## TaMo2S3Se3 (Cm), sheet, 2 layers
r²SCAN-L results
calculated bandgap: 0.00 eV

## Rb2KRhCl6 (P-3m1), Rh_i⁰, 30-site supercell
HSE06 results
calculated HOMO-LUMO gap: 0.309 eV
total magnetic moment per cell: 1 μB
largest single-site spin moment (m_max): 0.409 μB